Computed values

α-GaF3(11-20)/high-temperature BaGeO3(001) interface by r2SCAN+rVV10 => work of separation (WoS) 0.95 J m-2, closest atomic contact across the interface 1.89 angstrom, interface dipole potential 3.86 eV